DFT results

- InGaZnO4 (P2/m), Os on Ga's site, with its cations ordered, net spin 1 μB at charge +2 and 0 μB at charge +1: HSE06 + one-dimensional multiphonon theory (remark: the spin is unsure; other routes probably dominate; such values missed their lab check badly, and real capture can be far faster) σ_n(T = 300 K) for direct multiphonon capture of an electron at a defect of charge +2 9.3e-17 cm², σ_n(T = 150 K) for direct multiphonon capture of an electron at a defect of charge +2 2e-16 cm², σ_n(T = 450 K) for direct multiphonon capture of an electron at a defect of charge +2 5.7e-17 cm², C_n (300 K, direct multiphonon capture, defect charge q = +2 before capture) 2.2e-09 cm³/s, E_σ for electron capture near 300 K, initial charge state q = +2 -0.03 eV
- monoclinic ZrO2 (P21/c), interstitial F, net spin 1 μB at charge 0 and 0 μB at charge -1, in a metastable form at charge 0: HISS + one-dimensional multiphonon theory with HSE06 coupling (remark: the host also self-traps holes; from an extrapolated curve; near or past the s-wave limit, so it only shows fast capture; such values missed their lab check badly, and real capture can be far faster) direct multiphonon hole capture cross-section at room temperature, charge state -1 1.6e-13 cm²